First-principles data

compound  system  method  remark  initial-state O 1s core-level shift (CLS) from the mean O binding energy in the defect-free film [eV]  change in the atom's initial-state O 1s binding energy on introducing the defect [eV]
amorphous indium-gallium oxide (3:1 In:Ga)  O atom (bonded to 3 Ga; 3.08 Å from the defect) at an O vacancy (charge 0; the missing O was bonded to 3 In and 1 Ga; nearest metals In at 1.7 Å, In at 2.0 Å, Ga at 2.4 Å, In at 2.7 Å and In at 3.6 Å)  r2SCAN meta-GGA  not checked against measurements; a learned potential made the glass; with the core hole its sign may differ  -0.17  0.08